r²SCAN on HSE06 geometries predicts that a defect pair of nitrogen at the oxygen position and nitrogen at the oxygen position (N_{O}–N_{O}) in ordered Hf0.5Zr0.5O2 [Pc, no. 7] (polar orthorhombic phase, Hf and Zr in alternate (001) planes, charge +1, spin 1/2, on the O site with 1 Hf and 2 Zr at a mean 2.11 Å and the O site with 1 Hf and 2 Zr at a mean 2.11 Å, about C1 symmetry, nucleus: Zr with 6 O at 2.11 to 2.34 Å and 1 N at 2.19 Å, 3.03 Å from the atom with the most spin) has a quadrupolar coupling constant of ⁹¹Zr of 22.8 MHz and a Voronoi atomic spin population ρ of 0.040 electrons.
r²SCAN on HSE06 geometries predicts that a defect pair of an oxygen-site vacancy and fluorine at the oxygen position (V_{O}–F_{O}) in zircon (ZrSiO4) (charge 0, spin 1/2, about Cs symmetry, nucleus: Zr with 7 O at 2.08 to 2.29 Å and 1 F at 2.09 Å, 4.37 Å from the atom with the most spin) (remark: not checked against measurements; this charge is never the stable one) has a quadrupolar coupling constant of ⁹¹Zr of -20.7 MHz.
PBEsol on HSE06 geometries predicts that a defect pair of an oxygen-site vacancy and niobium at the zirconium position (V_{O}–Nb_{Zr}) in m-zirconia (charge 0, spin 1/2, on the O site with 4 Zr at a mean 2.21 Å, about C1 symmetry, nucleus: Zr with 6 O at 2.04 to 2.25 Å, 3.46 Å from the atom with the most spin) (remark: not checked against measurements) has a quadrupolar coupling constant of ⁹¹Zr of -40.0 MHz.
DD-PBE0 on HSE06 geometries gives a defect pair of zirconium at the lanthanum position and yttrium at the lanthanum position (Zr_{La}–Y_{La}) in hexagonal lanthanum oxide [P-3m1, no. 164] (charge 0, spin 1/2, about Cs symmetry, nucleus: Zr with 5 O at 2.06 to 2.13 Å, part of the defect and with the most spin) (remark: this charge is never the stable one; the sign means little, as η is near 1) a quadrupolar coupling constant of ⁹¹Zr of -49.2 MHz.